Calculated properties

Al4 Gd1 Nd3 O12(1 2 1) surface (space group Pm) by r2SCAN → E_surf 1.61 J m-2
C3 Fe17 Gd2(02-21) surface (space group R-3m) by r2SCAN → E_surf 2.26 J m-2
Ag1 Sn2 Th1(1 1 6) surface (space group I4/mmm) by r2SCAN → E_surf 1.00 J m-2
Ba3 Ir1 N3(10-10) surface (space group P63/m) by r²SCAN+rVV10 → E_surf 0.68 J m-2
Si1 Te4 Zn2(1 0 1) surface (space group I-4) by r²SCAN+rVV10 (remark: may be polar) → E_surf 0.58 J m-2
wurtzite-derived Zn2SbN3(0 0 1) surface by r2SCAN (remark: may be polar) → E_surf 1.44 J m-2
As1 Cd1 P1 Si1(1 0 2) surface (space group I212121) by r2SCAN → E_surf 0.72 J m-2
baddeleyite-type NbON(1 1 1) surface by r2SCAN → E_surf 1.40 J m-2
diamond (C), (3 1 1) surface plane by r2SCAN → E_surf 4.71 J m-2; vs observed: C (diamond, Fd-3m): surface energy 5 J/m² (freshly cleaved, rounded value)
Fe7 Pt1(3 2 1) surface (space group Im-3m) by r2SCAN → E_surf 2.53 J m-2
RbPt4Sn12 (space group Im-3), (100) surface by r2SCAN → E_surf 0.68 J m-2
double perovskite Sr2MnTeO6(1 0 0) surface (space group P21/c) by r2SCAN → E_surf 1.19 J m-2